Ba2AlGa3O8 (P1) by r2SCAN (remark: doubtful: the cell and its end members may not have kept one structure) → energy relative to the composition-weighted average of BaAl2O4 and BaGa2O4 in their C2 forms 4.672 meV per atom